bare Ru(0001) slab, surface Ru atom (bonded to 9 Ru, and to Cl and Al of the adsorbate; level with the adsorbate-free surface's top heavy atom; one of 2 alike) beside intact adsorbed AlCl3, coverage 0.99 per nm²
functional: r²SCAN+rVV10
remark: at best metastable, as a reacted form is lower
Ru-Ru bond length (min): 2.59 angstrom
longest Ru–Ru bond: 2.77 angstrom
Ru(surface)-Cl(adsorbate) bond distance: 2.46 angstrom
Ru(surface)-Al(adsorbate) bond distance: 2.91 angstrom